Computed values

one Nb atom on free-standing pristine monolayer 1H-WS2; r²SCAN+rVV10 (remark: this method missed its lab check; a lower state that displaces an atom of the sheet isn't counted); binding energy at the global-minimum site with respect to the free atom, positive if bound 2.07 eV; energy relative to bulk Nb at its deepest site 4.70 eV
single Zn atom on freestanding monolayer 1H-MoS$_{2}$ with one Mo and three adjacent S atoms removed from the upper face; r²SCAN+rVV10 (remark: this method missed its lab check); binding energy at the global-minimum site with respect to the free atom, positive if bound 1.85 eV; energy relative to bulk Zn at its deepest site -0.16 eV; energy change from an adatom on the pristine sheet to the most stable site -1.65 eV
single Ru adatom on suspended monolayer 1H (trigonal prismatic) MoS$_{2}$ with one Mo site occupied by Nb; HSE06+rVV10 on r²SCAN+rVV10 geometries (remark: the same calculation in r2SCAN+rVV10 missed its lab check); binding energy at the global-minimum site with respect to the free atom, positive if bound 3.84 eV; relative energy of the permeation transition state (reference: isolated atom) -0.54 eV; energy change from an adatom on the pristine sheet to the most stable site -1.35 eV; transition-state energy for passing through the sheet, relative to an adatom on the pristine sheet 1.95 eV
Ta adatom on freestanding h-BN monolayer with a one-ring, six-atom pore, 6 rim atoms each bonded to one H; RPBE on r²SCAN+rVV10 geometries (remark: the same calculation in r2SCAN+rVV10 missed its lab check; a lower state that displaces an atom of the sheet isn't counted); binding energy at the global-minimum site with respect to the free atom, positive if bound 0.98 eV; energy change from an adatom on the pristine sheet to the most stable site -0.88 eV
Al (Fm-3m), Ru-O pair (Ru on Al's site and interstitial O), 108-site supercell, 2.23 Å apart, sharing no host neighbours, O beside 3 Al; PBEsol on rescaled r²SCAN geometries (remark: not checked against measurements; takes r2SCAN's k-mesh correction, which is too large for this functional); binding energy (positive for attraction) -0.658 eV
single Ag adatom on suspended monolayer 1H (trigonal prismatic) MoS$_{2}$ with one Mo site occupied by Re; rev-vdW-DF2 on r²SCAN+rVV10 geometries (remark: the same calculation in r2SCAN+rVV10 missed its lab check); binding energy at the global-minimum site with respect to the free atom, positive if bound 0.92 eV; relative energy of the permeation transition state (reference: isolated atom) 4.51 eV; energy change from an adatom on the pristine sheet to the most stable site -0.21 eV; transition-state energy for passing through the sheet, relative to an adatom on the pristine sheet 5.22 eV
single Cl atom on a pristine freestanding h-BN monolayer; r²SCAN+rVV10 (remark: barely checked against measurements); adsorption energy E$_{ads}$ at the most favourable site (referenced to the free atom, positive means bound) 0.64 eV; energy relative to ½ Cl2 (at its deepest site) 0.65 eV
one F atom on free-standing monolayer 1H-MoS2 with O in place of one S of the upper face; HSE06-D3(BJ) on r²SCAN+rVV10 geometries (remark: barely checked against measurements); adsorption energy E$_{ads}$ at the most favourable site (referenced to the free atom, positive means bound) 1.14 eV; energy relative to ½ F2 (at its deepest site) -0.38 eV
Li adatom on freestanding h-BN (monolayer) with a four-atom pore, made by removing one N and its three neighbours, with all 6 rim atoms replaced by O; HSE06+rVV10 on r²SCAN+rVV10 geometries (remark: the same calculation in r2SCAN+rVV10 missed its lab check); binding energy at the global-minimum site with respect to the free atom, positive if bound 0.98 eV; energy change from an adatom on the pristine sheet to the most stable site -0.84 eV
cubic Cu (copper) (Fm$\bar{3}$m), Zr_Cu-N_i pair, supercell of 108 sites, pair distance 1.99 Å, 4 shared host neighbours, N with 5 neighbouring Cu; PBEsol on rescaled r²SCAN geometries (remark: not checked against measurements); binding energy (positive for attraction) 1.080 eV
one strontium atom on free-standing monolayer 1H-MoS$_{2}$ with one molybdenum vacancy; r²SCAN+rVV10 (remark: this method missed its lab check); binding energy at the global-minimum site with respect to the free atom, positive if bound 5.44 eV; relative energy of the permeation transition state (reference: isolated atom) -4.30 eV; energy relative to bulk Sr at its deepest site -3.46 eV; energy change on moving one Sr atom from the bulk to the transition state for crossing the sheet -2.32 eV; energy change from an adatom on the pristine sheet to the most stable site -3.71 eV; transition-state energy for passing through the sheet, relative to an adatom on the pristine sheet -2.58 eV
one W atom on free-standing monolayer 1H-MoS2 with two S vacancies, one in each face and as close as they can be, at 4% biaxial tension; r²SCAN+rVV10 (remark: this method missed its lab check); binding energy at the global-minimum site with respect to the free atom, positive if bound 6.35 eV; relative energy of the permeation transition state (reference: isolated atom) -4.55 eV; energy relative to bulk W at its deepest site 2.01 eV; energy change on moving one W atom from the bulk to the transition state for crossing the sheet 3.81 eV; energy change from an adatom on the pristine sheet to the most stable site -1.39 eV; transition-state energy for passing through the sheet, relative to an adatom on the pristine sheet 0.40 eV
cubic Ir (iridium) (Fm$\bar{3}$m), pair of carbon and hydrogen interstitials, 108-atom host supercell, solutes separated by 2.88 Å, 2 host atoms adjacent to both, 6 iridium atoms around C and 6 around H; PBEsol on rescaled r²SCAN geometries (remark: not checked against measurements); binding energy (positive for attraction) -0.026 eV
one Pd atom on free-standing monolayer 1H-MoS2 with three empty S columns about one ring; RPBE on r²SCAN+rVV10 geometries (remark: the same calculation in r2SCAN+rVV10 missed its lab check); binding energy at the global-minimum site with respect to the free atom, positive if bound 3.65 eV; relative energy of the permeation transition state (reference: isolated atom) -1.64 eV; energy change from an adatom on the pristine sheet to the most stable site -2.12 eV; transition-state energy for passing through the sheet, relative to an adatom on the pristine sheet -0.11 eV
one Cd atom on free-standing graphene with a four-atom hole (one C and its three neighbours) whose 6 rim atoms each carry one H; r²SCAN+rVV10 (remark: this method missed its lab check); binding energy at the global-minimum site with respect to the free atom, positive if bound 0.22 eV; relative energy of the permeation transition state (reference: isolated atom) 2.26 eV; energy relative to bulk Cd at its deepest site 1.11 eV; energy change on moving one Cd atom from the bulk to the transition state for crossing the sheet 3.59 eV; energy change from an adatom on the pristine sheet to the most stable site -0.05 eV; transition-state energy for passing through the sheet, relative to an adatom on the pristine sheet 2.44 eV
lone Nb atom on a substrate-free pristine 1H-TaS$_{2}$ single layer; RPBE on rev-vdW-DF2 geometries (remark: the same calculation in r2SCAN+rVV10 missed its lab check); binding energy at the global-minimum site with respect to the free atom, positive if bound 5.81 eV; relative energy of the permeation transition state (reference: isolated atom) -2.82 eV
one Sb atom on a free-standing pristine HfS$_{2}$ monolayer with the octahedral 1T structure; r²SCAN+rVV10 (remark: this method missed its lab check; may not be converged); binding energy at the global-minimum site with respect to the free atom, positive if bound 0.47 eV; relative energy of the permeation transition state (reference: isolated atom) 3.32 eV; energy relative to bulk Sb at its deepest site 2.32 eV; energy change on moving one Sb atom from the bulk to the transition state for crossing the sheet 6.11 eV
Ti single atom on freestanding 1H-MoS$_{2}$ (monolayer) with a 21.8° tilt grain boundary of 5-7 dislocation cores and Mo-Mo bonds; RPBE on r²SCAN+rVV10 geometries (remark: the same calculation in r2SCAN+rVV10 missed its lab check); binding energy at the global-minimum site with respect to the free atom, positive if bound 5.25 eV; relative energy of the permeation transition state (reference: isolated atom) -4.08 eV; energy change from an adatom on the pristine sheet to the most stable site -3.17 eV; transition-state energy for passing through the sheet, relative to an adatom on the pristine sheet -2.00 eV
lone Sc atom on a substrate-free pristine 1H-NbS$_{2}$ single layer; r²SCAN+rVV10 on rev-vdW-DF2 geometries (remark: this method missed its lab check; noisy, as this method makes the sheet falsely magnetic); binding energy at the global-minimum site with respect to the free atom, positive if bound 6.69 eV; relative energy of the permeation transition state (reference: isolated atom) -2.65 eV
one Co atom adsorbed on 2% biaxially tensile-strained free-standing pristine monolayer h-BN; RPBE on r²SCAN+rVV10 geometries (remark: the same calculation in r2SCAN+rVV10 missed its lab check); binding energy at the global-minimum site with respect to the free atom, positive if bound 0.08 eV; relative energy of the permeation transition state (reference: isolated atom) 4.74 eV
isolated Cs atom on unsupported graphene with a tetravacancy centred on one C site, its three neighbours also missing; HSE06+rVV10 on r²SCAN+rVV10 geometries (remark: the same calculation in r2SCAN+rVV10 missed its lab check); binding energy at the global-minimum site with respect to the free atom, positive if bound 3.30 eV; relative energy of the permeation transition state (reference: isolated atom) 3.45 eV; energy change from an adatom on the pristine sheet to the most stable site -1.65 eV; transition-state energy for passing through the sheet, relative to an adatom on the pristine sheet 5.10 eV
free-standing h-BN monolayer with one B vacancy and one Al adatom, at 2% biaxial tensile strain; RPBE on r²SCAN+rVV10 geometries (remark: the same calculation in r2SCAN+rVV10 missed its lab check); binding energy at the global-minimum site with respect to the free atom, positive if bound 10.20 eV; energy change from an adatom on the pristine sheet to the most stable site -10.24 eV
single Ir atom on free-standing pristine h-BN monolayer; r²SCAN+rVV10 (remark: this method missed its lab check); binding energy at the global-minimum site with respect to the free atom, positive if bound 1.06 eV; relative energy of the permeation transition state (reference: isolated atom) 4.83 eV; energy relative to bulk Ir at its deepest site 6.52 eV; energy change on moving one Ir atom from the bulk to the transition state for crossing the sheet 12.41 eV
one Ir atom on a free-standing pristine ZrS$_{2}$ monolayer with the octahedral 1T structure; HSE06+rVV10 on r²SCAN+rVV10 geometries (remark: the same calculation in r2SCAN+rVV10 missed its lab check); binding energy at the global-minimum site with respect to the free atom, positive if bound 5.13 eV
lone Y atom on a substrate-free pristine 1H-MoTe$_{2}$ single layer; rev-vdW-DF2 on r²SCAN+rVV10 geometries (remark: the same calculation in r2SCAN+rVV10 missed its lab check); binding energy at the global-minimum site with respect to the free atom, positive if bound 3.03 eV; relative energy of the permeation transition state (reference: isolated atom) -0.81 eV
one hafnium atom on free-standing graphene with a double vacancy whose 4 edge atoms are replaced by nitrogen; RPBE on r²SCAN+rVV10 geometries (remark: the same calculation in r2SCAN+rVV10 missed its lab check); binding energy at the global-minimum site with respect to the free atom, positive if bound 7.99 eV; relative energy of the permeation transition state (reference: isolated atom) -6.56 eV; energy change from an adatom on the pristine sheet to the most stable site -7.10 eV; transition-state energy for passing through the sheet, relative to an adatom on the pristine sheet -5.67 eV
one Cu atom on free-standing monolayer 1T-SnS2 with one S vacancy in the upper face; RPBE on r²SCAN+rVV10 geometries (remark: the same calculation in r2SCAN+rVV10 missed its lab check); binding energy at the global-minimum site with respect to the free atom, positive if bound 2.99 eV; relative energy of the permeation transition state (reference: isolated atom) -1.00 eV; energy change from an adatom on the pristine sheet to the most stable site -0.78 eV; transition-state energy for passing through the sheet, relative to an adatom on the pristine sheet 1.22 eV
one Li atom on free-standing pristine monolayer 1H-MoS$_{2}$, at 4% biaxial tension; HSE06+rVV10 on r²SCAN+rVV10 geometries (remark: the same calculation in r2SCAN+rVV10 missed its lab check); binding energy at the global-minimum site with respect to the free atom, positive if bound 2.63 eV; relative energy of the permeation transition state (reference: isolated atom) 0.44 eV
Al/1H-MoS$_{2}$ free-standing monolayer with two adjacent top-face S monovacancies (one Al atom); HSE06+rVV10 on r²SCAN+rVV10 geometries (remark: the same calculation in r2SCAN+rVV10 missed its lab check); binding energy at the global-minimum site with respect to the free atom, positive if bound 3.16 eV; relative energy of the permeation transition state (reference: isolated atom) -0.50 eV; energy change from an adatom on the pristine sheet to the most stable site -1.48 eV; transition-state energy for passing through the sheet, relative to an adatom on the pristine sheet 1.18 eV
Cu single atom on freestanding 1H-MoS$_{2}$ (monolayer) with a 21.8° tilt grain boundary of 5-7 dislocation cores and S-S bonds; HSE06+rVV10 on r²SCAN+rVV10 geometries (remark: the same calculation in r2SCAN+rVV10 missed its lab check); binding energy at the global-minimum site with respect to the free atom, positive if bound 3.09 eV; relative energy of the permeation transition state (reference: isolated atom) -2.78 eV; energy change from an adatom on the pristine sheet to the most stable site -1.71 eV; transition-state energy for passing through the sheet, relative to an adatom on the pristine sheet -1.40 eV
one B atom on free-standing pristine monolayer h-BN; RPBE-D3(0) on r²SCAN+rVV10 geometries (remark: barely checked against measurements); adsorption energy E$_{ads}$ at the most favourable site (referenced to the free atom, positive means bound) 0.57 eV
single Ag adatom on free-standing graphene with a divacancy whose reconstruction gives three five-membered and three seven-membered rings; HSE06+rVV10 on r²SCAN+rVV10 geometries (remark: the same calculation in r2SCAN+rVV10 missed its lab check); binding energy at the global-minimum site with respect to the free atom, positive if bound 1.04 eV; relative energy of the permeation transition state (reference: isolated atom) 5.36 eV; energy change from an adatom on the pristine sheet to the most stable site -0.86 eV; transition-state energy for passing through the sheet, relative to an adatom on the pristine sheet 5.53 eV